formula & system & method & remark & log10 of the net rate per site in s⁻¹ at 150 °C, ignoring competing reactions & log10 of the net rate per site in s⁻¹ at 250 °C, ignoring competing reactions & log10 of the net rate per site in s⁻¹ at 350 °C, ignoring competing reactions & log10 of the net rate per site in s⁻¹ at 450 °C, ignoring competing reactions \\
\hline
bare Mo(110) slab & reaction Mo(NMe2)4 → Mo(NMe2)3* + NMe2* (Mo(NMe2)4 = tetrakis(dimethylamido)molybdenum), 10 Pa gas pressure, 1.12 nm² cell & transition-state theory on optB88-vdW//r²SCAN+rVV10 & r2SCAN+rVV10 missed its lab check on sticking probabilities; a higher saddle may lie on the way; other bonds change too; the adsorbed molecule has a nearly broken bond & 4.2 & 4.1 & 4.1 & 4.1 \\